formula & space group & case & method & remark & result \\
\hline
a Ge dangling bond (backed by three Ge) near the interface of GeO2 on Ge(001) & - & 0.9 Å into the Ge from interface 1, total charge +1, reaction: Ge-H → bare Ge + H in a nearby bond & HISS & one path at one site in one model; a carrier stays in the bands, so the reacting atoms have another charge; not checked against measurements & E$_{TS}$ − E$_{IS}$ 2.31 eV; backward barrier 0.79 eV; ΔE = E$_{final}$ − E$_{initial}$ 1.52 eV \\
defect-free single crystal of body-centered cubic Mo & - & minimal cell that admits no slip, under tension along the (431) plane normal at 0 K, no transverse strain or shear, positive stress means tension & r²SCAN & - & normal stress under 18% tensile strain 40.6 GPa; normal stress under 21% tensile strain 42.6 GPa; normal stress under 24% tensile strain 43.9 GPa; normal stress under 27% tensile strain 44.6 GPa; normal stress under 30% tensile strain 44.9 GPa; normal stress under 30.75% tensile strain 44.9 GPa \\
amorphous In-Ga oxide (In:Ga = 2:1) & - & In atom (bonded to 5 O; 3.27 Å from the defect) at an O vacancy holding two H (charge 0; as two H on metals; the missing O was bonded to 1 In and 2 Ga; nearest metals Ga at 2.0 Å, Ga at 2.1 Å, In at 2.4 Å, In at 2.9 Å and Ga at 3.6 Å) & HSE06 on r²SCAN geometries & such values missed their lab check, which had only other elements; a learned potential made the glass & ¹¹⁵In NQCC (C_Q) 216 MHz \\
Pt segregant at the N-terminated Cu(111)/WC-type TaN(0001) coincidence interface & - & area per solute 0.66 nm², supercell with 4:3 surface cells, rotation angle 30°, in-plane strains in TaN of -0.6% and -0.6% & PBEsol & the same calculation in r2SCAN missed its lab check; an idealized interface, with no sites tried inside the TaN; the fracture surfaces are metastable & solute-induced change in the work of separation per solute atom in the Rice-Wang model, solute on the Cu side after fracture (negative = embrittling) -0.10 eV \\
anatase-phase TiO$_2$ in which 1 Mg and 2 Sb replace Ti atoms in a cell of 16 formula units & - & most stable of the configurations tested, unstressed C2 structure, axes as in ideal anatase with a ≤ b, single-domain constant-strain values at 0 K & r²SCAN+rVV10 with PBEsol's Born charges and ε∞ & this method missed its lab check & relative permittivity ε$_r$ in the b direction from the D–E chord between ±1 MV/cm 44.3; induced dipole moment per unit volume along b at 1 MV/cm (dielectrically stiffer sense) 3.82 μC/cm2; dielectric energy density at 1 MV/cm applied in the less easily polarised sense of the b axis 1.89 J/cm³; field-induced polarization at 1 MV/cm along b in the softer sense 3.85 μC/cm2; b-axis energy storage density (ESD) at 1 MV/cm in the softer sense 1.91 J/cm³ \\
aqueous conversion of [Co(NH2OH)3(H2O)3]²⁺ (octahedral, quartet, ligand bound by 1 O on N and 2 amine N, protonated at O on N ×2 and amine N) to [Co(NH2OH)3(H2O)3]²⁺ (octahedral, quartet, ligand bound by 2 O on N and 1 amine N, protonated at O on N and amine N ×2) & - & ligand, in any protonation state: hydroxylamine & r²SCAN-D4/SMD//B3LYP-D4 with no outer waters & not checked against measurements & standard ΔG at 25 °C 1.4 kJ mol⁻¹ \\
initially clean Cu$_2$O(111) with 9.7 adsorbed HBr molecules per nm² & - & surface unit cell of 1.24 nm² & rev-vdW-DF2//r²SCAN+rVV10 & a rebuilt layer, which a real surface needn't reach & shift of the vacuum level from the unmodified surface, relative to the potential deep in the slab 0.13 eV \\
solid Pb(C14H23)2 (C14H23 has SMILES CC(C)c1cc(C(C)C)c(C(C)C)[cH-]1) & - & molecular crystal, SG P$\bar{1}$, 1 f.u./primitive cell & r²SCAN-D4//rev-vdW-DF2 & the same calculation in rev-vdW-DF2 missed its lab check on differences between like compounds; melting and decomposition are ignored; this method overstates metal-organics' vapor pressures, on average over tenfold; a very soft mode may overstate the entropy and pressure & decadic logarithm of the saturation pressure p$_{sat}$ in Pa at 25 °C -2.4; decadic logarithm of the saturation pressure p$_{sat}$ in Pa at 125 °C 3.3; decadic logarithm of the saturation pressure p$_{sat}$ in Pa at 175 °C 5.2; decadic logarithm of the saturation pressure p$_{sat}$ in Pa at 225 °C 6.7; T$_{subl}$ at p$_{sat}$ = 1 Torr 372 K \\
N on O's site near the interface of amorphous Al2O3 on β-Ga2O3(-201) & - & at a depth of 3.3 Å inside the β-Ga$_2$O$_3$, measured from interface 1 & TASK & one site in one model; a metastable level in HSE06; the same calculation in HSE06 missed its lab check & ε(+3/+2) above the β-Ga$_2$O$_3$ valence band maximum 0.22 eV; ε(+2/+1) above the β-Ga$_2$O$_3$ valence band maximum 1.37 eV; ε(+1/0) above the β-Ga$_2$O$_3$ valence band maximum 0.08 eV \\
the gas-phase insertion ScCl3 + SiHCl → Sc(SiHCl2)Cl2 & - & - & ωB97X-D3(BJ) & a species has a lower isomer; the bond is only partly broken in the product & Hirshfeld atomic charge q(Sc) in the product 0.49 e; Hirshfeld atomic charge q(Si) in the product 0.20 e \\
amorphous In-Ga-Zn oxide (In:Ga:Zn = 4:2:3) & - & O atom (bonded to 2 In and 2 Zn; 2.75 Å from the defect) at an O vacancy (charge +2; the missing O was bonded to 1 In, 1 Ga and 1 Zn; nearest metals In at 2.3 Å, Zn at 2.7 Å, Zn at 2.7 Å, Ga at 3.2 Å and Ga at 3.4 Å) & r²SCAN & such values missed their lab check; a learned potential made the glass; includes a lasting rearrangement of the glass; the sign means little, as η is near 1 & C_Q(¹⁷O) -1.31 MHz; η$_Q$ 0.92 \\
amorphous oxide with a metal composition of In:Ga:Zn = 5:1:6 & - & O atom (bonded to 1 In and 3 Zn; 3.04 Å from the defect) at an O vacancy holding one H (charge -1; as H on metal; the missing O was bonded to 3 In and 1 Zn; nearest metals Zn at 1.7 Å, In at 1.9 Å, In at 2.7 Å, Zn at 3.1 Å and In at 3.2 Å) & r²SCAN & not checked against measurements; a learned potential made the glass; metals trap two of the electrons, and in HSE06 such forms are almost never as stable as charge +1; without the cell's charged background, about 0.2 eV higher per unit of positive charge; with the core hole its sign may differ & initial-state O 1s core-level shift (CLS) from the mean O binding energy in the defect-free film 0.70 eV; initial-state contribution to the O 1s binding energy shift, referenced to the same atom with no defect present 0.48 eV \\
a-GaZnO (Ga:Zn = 5:1) & - & O atom (bonded to 2 Ga and 1 Zn; 3.92 Å from the defect) at an O vacancy (charge +2; the missing O was bonded to 3 Ga; nearest metals Ga at 2.2 Å, Ga at 2.5 Å, Ga at 2.6 Å, Ga at 3.1 Å and Zn at 3.1 Å) & r²SCAN & not checked against measurements; a learned potential made the glass; without the cell's charged background, about 0.2 eV higher per unit of positive charge; with the core hole its sign may differ & initial-state O 1s core-level shift (CLS) from the mean O binding energy in the defect-free film -0.46 eV; initial-state contribution to the O 1s binding energy shift, referenced to the same atom with no defect present -0.03 eV \\
Al(acac)(CH$_3$)(ads) → Al(acac)(ads) + CH$_3$(ads) on Ru(10$\bar{1}$1) & - & acac: acetylacetonate & harmonic transition-state theory on rev-vdW-DF2 & this method missed its lab check on barriers & log10 of the rate constant of the forward reaction in s⁻¹ at 200 °C 4.3; log10 of the rate constant of the forward reaction in s⁻¹ at 300 °C 5.8; log10 of the rate constant of the forward reaction in s⁻¹ at 400 °C 6.9; log10 of the backward rate constant in site⁻¹ s⁻¹ at 300 °C and unit coverages 5.8 \\
gallium nitride & - & Ge$_{\mathrm{Ga}}$–Li$_{\mathrm{Ga}}$ center, net spin moment: 1 μB for charge 0, 0 μB for charge -1 & DD-r²SCAN & such values missed their lab check & Franck–Condon relaxation energy in charge state 0 after a vertical transition from charge state -1 0.67 eV; Huang–Rhys factor in charge state 0, starting from the geometry of charge state -1 16; effective vibrational quantum ħΩ at charge 0 along the generalized coordinate Q between charge states 0 and -1 37 meV; Franck–Condon relaxation energy in charge state -1 after a vertical transition from charge state 0 0.84 eV; Huang–Rhys factor in charge state -1, starting from the geometry of charge state 0 17; effective vibrational quantum ħΩ at charge -1 along the generalized coordinate Q between charge states 0 and -1 44 meV \\
shorted MIM structure with TiN(001) plates and a (001)-oriented P4mm KNbO$_3$ insulator & - & 17 cation planes thick, ending in KO, rock-salt TiN strained to fit the film, started as one domain, polarity named as it started, at the interface that the polarization points toward & r²SCAN+rVV10 & not checked against measurements; the electrode is strained by up to 6.0%; the film split into two opposed domains, so its polarization and field are only means & areal number density of film O to electrode Ti contacts 6.3 per nm²; shortest contact distance between film O and electrode Ti atoms 1.76 Å; mean separation of film O and electrode Ti atoms in contact across the interface 1.76 Å; areal number density of film K to electrode Ti contacts 31.7 per nm²; shortest contact distance between film K and electrode Ti atoms 3.03 Å; mean separation of film K and electrode Ti atoms in contact across the interface 3.43 Å \\
Ru(C6H6) adsorbed on Ru/Si-terminated CsCl-type RuSi(110) precovered with 14.4 Si per nm² & - & 0.97 nm² cell & rev-vdW-DF2 & the surface itself rearranges & shortest Ru–Si bond length between adsorbate and surface 2.31 Å; length of the longest Ru-C bond within the adsorbed species 2.29 Å; C–C bond length in the adsorbate 1.42 Å \\
near-interface H_i at the GaN(1$\bar{1}$00)/Si$_3$N$_4$ interface & - & amorphous Si$_3$N$_4$ layer, 4.6 Å away from interface 2, bonded to 1 nitrogen when the charge is +1 and to 1 silicon when it is -1 & HSE06 & one site in one model; shallow levels aren't counted & defect charge q stable over the whole GaN bandgap 1 e \\
vacant O site near the boundary between HfO$_2$/SiO$_2$ and a Si$_{0.75}$Ge$_{0.25}$(001) layer constrained to the in-plane Si lattice constant & - & 2.5 Å into amorphous SiO$_2$ from interface 1, the upper Si$_{0.75}$Ge$_{0.25}$(001) face against SiO$_2$, site bonded to 2 Si & HISS & one site in one model; shallow levels aren't counted & defect charge q stable over the whole Si$_{0.75}$Ge$_{0.25}$ bandgap 0.00 e \\
clean c-TaN(100) with a distorted structure & - & S atom (bonded to Ta of the surface) of reacted SF4 (split into S (on Ta) and 4 × F (on Ta)), surface coverage 0.65 nm⁻² & RPBE ΔSCF on r²SCAN+rVV10 geometries & its lab check passed, but had no case like this; the thin slab distorts; the surface is metastable, as it has a lower form; the slab is probably too thin, so it may be 0.4 eV off; other products may be lower & S 2p3/2 BE (vs. E$_F$, one-point calibration to experiment) 160.82 eV \\
iridium oxide & No. 136 & Zn$_{\mathrm{i}}$ migration & RPBE on r²SCAN geometries & not checked against measurements; a structure wasn't relaxed in its final electronic state & E$_m$ along [001] 0.15 eV; migration barrier in all three dimensions 2.04 eV; highest saddle-point energy along the Zn diffusion path relative to bulk Zn 2.38 eV \\
an adlayer of atomic P on Al/Cu-terminated η2-CuAl(001) (axes b < c < a) & - & 1.23 nm² cell & rev-vdW-DF2 & the surface itself rearranges; may be far too high, as forms that rebuild the surface were set aside & work function Φ at 10.6 nm⁻² 5.15 eV; layer-averaged Bader charge of the adsorbates at a surface density of 10.6 nm⁻² -0.98 e; work function Φ at 13.0 nm⁻² 4.98 eV; layer-averaged Bader charge of the adsorbates at a surface density of 13.0 nm⁻² -0.69 e \\
one adsorbed W atom on a (110)-oriented Ta substrate compressed by 3% along both in-plane directions & - & - & PBEsol & not checked against measurements & lowest hopping diffusion barrier 0.731 eV \\
a-GaZnO (Ga:Zn = 1:1) & - & O atom (neighbours Ga at 1.84 Å (which has 4 O), Zn at 1.87 Å (3 O), Zn at 1.91 Å (4 O); 3.13 Å from the defect) at an O vacancy holding one H (charge +1; as H on metal; the missing O was bonded to 1 Ga and 2 Zn; nearest metals Ga at 1.7 Å, Zn at 2.0 Å, Zn at 2.2 Å, Zn at 2.9 Å and Zn at 3.8 Å) & r²SCAN ΔSCF & not checked against measurements; a learned potential made the glass; without the cell's charged background, about 0.2 eV higher per unit of positive charge & XPS chemical shift ΔE$_b$ of the O 1s level relative to its mean in the defect-free film -0.54 eV \\